Computed values

Within r2SCAN+rVV10, Sr2YUS6 (P21/c) is found to have a per-atom electron population of the occupied Y(4d) states of 1.8, a per-atom electron population of the occupied U(6d) states of 2.7, a per-atom electron population of the occupied U(5f) states of 2.8, a U 5f-band center vs. VBM (occupied states) of -0.91 eV, a per-atom electron population of the occupied S(3p) states of 4.8 and a S 3p-band center vs. VBM (occupied states) of -1.90 eV.

La2MnGe4 (Amm2) was studied in DFT-r2SCAN, where its per-atom electron population of the occupied La(5d) states equals 2.1, its occupied La 5d band centre relative to EF equals -2.45 eV, its per-atom electron population of the occupied La(4f) states equals 0.2, its occupied La 4f band centre relative to EF equals -1.53 eV, its per-atom electron population of the occupied Mn(3d) states equals 5.6 and its occupied Mn 3d band centre relative to EF equals -3.01 eV.

CdDy4Rh (F-43m) was studied in DFT-r2SCAN, where its per-atom electron population of the occupied Dy(5d) states equals 2.2, its occupied Dy 5d band centre relative to EF equals -1.54 eV, its per-atom electron population of the occupied Rh(4d) states equals 8.4, its occupied Rh 4d band centre relative to EF equals -2.79 eV, its per-atom electron population of the occupied Cd(4d) states equals 9.9 and its occupied Cd 4d band centre relative to EF equals -8.84 eV.

C4La2Mn (Ibam) was studied in DFT-r2SCAN, where its per-atom electron population of the occupied C(2p) states equals 3.1 and its occupied C 2p band centre relative to EF equals -4.58 eV.